## AgSbO3 (silver antimonate) (C2/m)
PET-OMAD-S (machine-learned potential) results
lowest q = 0 optical phonon frequency ν_opt (minus sign if imaginary): 58.89 1/cm

## Co4La2Nb3Ta (C222)
GGA-PBEsol results
atomic volume: 18 A^3/atom